First-principles data

When GaGe2Rh2 (P-3m1) is calculated with DFT (r2SCAN), the heat of formation is -0.4 eV/atom. We ran DFT (r2SCAN) on BaMg2O12S3 (R-3c) and found that its heat of formation is -2.2 eV/atom. When Au6In3Pb (P-3m1) is calculated with DFT (r2SCAN), the heat of formation is -0.2 eV/atom. When P2Th (P21/m) is calculated with r2SCAN+rVV10, the heat of formation is -1.2 eV/atom. When Be4N12P6S (I-43m) is calculated with DFT (r2SCAN), the heat of formation is -0.9 eV/atom. We ran r2SCAN+rVV10 on CsCaP (P63/mmc) and found that its heat of formation is -0.8 eV/atom. We ran DFT (r2SCAN) on Be4LaN4Na (P4/mcc) and found that its heat of formation is -1.1 eV/atom. We ran DFT (r2SCAN) on GaH2K (P3121) and found that its heat of formation is -0.3 eV/atom. We ran DFT (r2SCAN) on AuCa4Si3 (Amm2) and found that its heat of formation is -0.6 eV/atom. We ran DFT (r2SCAN) on H2NaO4V (Fdd2) and found that its heat of formation is -1.9 eV/atom. When Sm2O3 (P-3m1) is calculated with DFT (r2SCAN), the heat of formation is -3.7 eV/atom. Experimentally, Sm2O3 (C) has a formation enthalpy of -1827.5 kJ/mol (298 K). When CoH2O4Rh (C2/m) is calculated with r2SCAN+rVV10, the heat of formation is -1.1 eV/atom. We ran DFT (r2SCAN) on InNi4Th (F-43m) and found that its heat of formation is -0.3 eV/atom. We ran DFT (r2SCAN) on Mg2NiRh2Sn4 (P-3m1) and found that its heat of formation is -0.3 eV/atom. We ran DFT (PBE) on BaScSb (I4/mmm) and found that its heat of formation is -0.8 eV/atom. When Li2O4S (Fddd) is calculated with DFT (r2SCAN), the heat of formation is -2.0 eV/atom. Experimentally, Li2O4S (P21/c) has a formation enthalpy of -1434.4 kJ/mol (298 K).